Simulation summary

Zn substituting for Al (site 2 of 2) in ordered Sc$_{0.375}$In$_{0.375}$Al$_{0.25}$N in P3m1, #156 (sublattice concentration 1/4) was studied in r2SCAN+rVV10, where its substitutional energy equals 4.65 eV.
La substituting for vanadium (12-fold site) in B$_2$V$_3$ in P4/mbm, #127 (sublattice concentration 1/18) was studied in GGA-PBEsol, where its substitutional energy equals 6.04 eV.
Within SCAN+rVV10, Ti substituting for Sc (site 1 of 3) in ordered Sc$_{0.375}$Ga$_{0.125}$Al$_{0.5}$N in Cm, #8 (sublattice concentration 1/6) (remark: doubtful: it includes the strain energy of another functional's geometry) is found to have a substitutional energy of 1.29 eV.
Within GGA-PBEsol, Rh substituting for Ti in O$_4$Sn$_2$Ti in P4$_2$/mbc, #135 (sublattice concentration 1/4) is found to have a substitutional energy of 6.95 eV.